DFT results

1. fivefold site on the (100) surface of ScF₃, top Sc atom (originally bonded to 5 F) carrying 3 NH2 (the surface has 3 F fewer), simulation cell with a 1.62 nm² cross-section parallel to the surface: r2SCAN+rVV10 (remark: a state may be metastable; includes a rearrangement of the surface) Bader net atomic charge (NAC) of Sc 2.17 e, Σq_Bader over the ligands -1.84 e, displacement of the Sc atom away from the surface -0.01 angstrom, shortest surface bond of the Sc atom 2.04 angstrom, number of remaining Sc–surface bonds 3